First-principles data

r2SCAN predicts that V12RhGa3 (Pmmm) has a N(EF) of 1.03 per eV per atom. r2SCAN gives Ni₂Ru intermetallic (No. 12) a magnetization M of 0.43 μB/atom. r²SCAN+U gives sodium chromium titanium oxide (NaCrTiO₄) (No. 74) a magnetization M of 0.00 μB/atom. r²SCAN+rVV10 gives thallium scandium sulfide (Tl₃ScS₃) (No. 11) a m*_DOS (electrons) of 0.53 m0, a Nc at 300 K of 9.7e+18 per cm³, a spacing of the two lowest CBs of 0.00 eV, an effective mass of holes of 0.43 m0, a valence-band density-of-states effective mass of 0.92 m0 and a hole effective density of states (Nv) at 300 K of 2.2e+19 per cm³.